DFT results

bare Ru(0001), reaction [C2H3O2]* + MoO2Cl2 → Cl* + [C2H3O2]MoO2Cl* at a full inhibitor layer of acetic acid (bound by AcOH → C2H3O2* + ½ H2; 7.6 per nm²), less one molecule per cell,, 1.57 nm² cell, gas at 10 Pa; transition-state theory on rev-vdW-DF2//r2SCAN+rVV10 (remark: not checked against measurements; from a constrained structure, not a true saddle; the top may be a constrained point on the way into the layer; with estimated vibrations); log10(k_rev/s⁻¹) at 400 °C: 10.8
amorphous HfO2 with 6.7×10¹⁴ OH/cm², reaction [C5H7O2]* + Hf(OtBu)4 → OtBu* + [C5H7O2]Hf(OtBu)3* (Hf(OtBu)4 = tetrakis(tert-butoxo)hafnium) at a full inhibitor layer of acetylacetone (enol) (bound by Hacac + OH* → C5H7O2* + H2O; 3.3 per nm²), 1.19 nm² surface unit cell, gas-phase pressure of 10 Pa; transition-state theory on HSE06-D3(BJ)//r2SCAN+rVV10 (remark: not checked against measurements; a higher saddle may lie on the way; a product has no bond to the surface, and might desorb; an unconfirmed saddle; one patch of a glass that a learned potential made; with estimated vibrations); log10(k_rev/s⁻¹) at 250 °C: -20.5